At the DFT-r2SCAN level, Ta3NbS8 in R-3m, #166 (remark: doubtful: it includes the strain energy of another functional's geometry) shows a ΔH_f of -1.20 eV/atom.
At the DFT-PBEsol level, Sr2ZnSb2 in Cmc2_1, #36 shows a ΔH_f of -0.82 eV/atom.
At the TM level, BaScCuSe3 in P2_1/m, #11 (remark: doubtful: it includes the strain energy of another functional's geometry) shows a ΔH_f of -1.54 eV/atom.
According to PET-OMAD-S (machine-learned potential), Pd8GaGe2 in Immm, #71 has a ΔH_f of -0.51 eV/atom.
According to SevenNet-l3i5 (machine-learned potential), Au2GeBi2 in P-1, #2 has a ΔH_f of 0.01 eV/atom.
At the DFT-HSE06 level, Au4Cu2LiZn2 in C2/m, #12 shows a ΔH_f of -0.24 eV/atom.
According to r²SCAN+SOC, HfTiN2Se in C2/m, #12 (remark: doubtful: it includes the strain energy of another functional's geometry) has a ΔH_f of -1.67 eV/atom.
According to DFT-r2SCAN, Ti4AgC3 in P63/mmc has a ΔH_f of -0.83 eV/atom.
According to DFT (LDA), NbSnTeS2Se in Cm (remark: doubtful: it includes the strain energy of another functional's geometry) has a ΔH_f of -0.54 eV/atom.
According to PET-MAD-S 1.6 (machine-learned potential), Hf6PtSe2 in P-62m has a ΔH_f of -0.76 eV/atom.
According to DFT-r2SCAN, Ba2UCoO6 in Fm-3m, #225 has a ΔH_f of -2.90 eV/atom.
At the DFT-HSE06 level, Pt10GeSi4 in C2/m (remark: doubtful: it includes the strain energy of another functional's geometry) shows a ΔH_f of -0.80 eV/atom.
According to DFT-HSE06, Sc4P3S in Cmmm has a ΔH_f of -1.85 eV/atom.
At the PET-OMat-S (machine-learned potential) level, MoNb2W5 in Cmcm, #63 shows a ΔH_f of -0.04 eV/atom.
At the DFT-HSE06 level, dihafnium silicide (Hf2Si) in I4/mcm, #140 (remark: doubtful: it includes the strain energy of another functional's geometry) shows a ΔH_f of -0.81 eV/atom. As measured, it has a formation enthalpy of -190 kJ/mol (298 K).
According to TM, an ultrathin sheet of LaFAt2 in R3m, #160 (1 layer) (remark: doubtful: it includes the strain energy of another functional's geometry) has a ΔH_f of -2.49 eV/atom.
At the PET-OMat-S (machine-learned potential) level, CsCuS in Cmcm, #63 shows a ΔH_f of -0.79 eV/atom.
According to DFT-r2SCAN, GaAl4N2As3 in R3m has a ΔH_f of -0.47 eV/atom.
At the DFT-PBEsol level, ZnCd5Se3Te3 in Pm, #6 shows a ΔH_f of -0.45 eV/atom.
According to DFT-r2SCAN, Zr3Ir2NiZnAl2 in Amm2, #38 has a ΔH_f of -0.82 eV/atom.
At the PET-OMAD-S (machine-learned potential) level, YB2C in Pbam shows a ΔH_f of -0.60 eV/atom.
According to optB88-vdW, HfTi3Al2 in P-3m1, #164 (remark: doubtful: it includes the strain energy of another functional's geometry) has a ΔH_f of -0.30 eV/atom.
At the DFT-HSE06 level, ZrRuPdGa in I-4m2, #119 (remark: doubtful: it includes the strain energy of another functional's geometry) shows a ΔH_f of -0.81 eV/atom.
At the DFT-PBEsol level, Rh5Zn in P4/mmm, #123 shows a ΔH_f of -0.08 eV/atom.
According to DFT-PBEsol, In6Ga2Te6SeS in P1, #1 has a ΔH_f of -0.30 eV/atom.
At the DFT-HSE06 level, SrPdRuGe2 in I-4m2, #119 (remark: doubtful: it includes the strain energy of another functional's geometry) shows a ΔH_f of -0.70 eV/atom.
At the DFT-r2SCAN level, La4PdPtN4 in Cmmm, #65 shows a ΔH_f of -1.45 eV/atom.
According to DFT-HSE06, Mn2Co8Al3In3 in Pm, #6 (remark: doubtful: it includes the strain energy of another functional's geometry) has a ΔH_f of -0.13 eV/atom.
At the DFT-HSE06 level, an ultrathin sheet of CrPd2O6 in C2/m, #12 (1 layer) (remark: doubtful: it includes the strain energy of another functional's geometry) shows a ΔH_f of -0.72 eV/atom.
According to MS-PBEl, In3Al2PSb4 in Cm, #8 (remark: doubtful: it includes the strain energy of another functional's geometry) has a ΔH_f of -0.17 eV/atom.
According to MACE-MPA-0 (machine-learned potential), Ti2Sn in I4/mmm, #139 has a ΔH_f of -0.32 eV/atom.
According to DFT-r2SCAN, Co3AgCu2 in P3m1 has a ΔH_f of 0.22 eV/atom.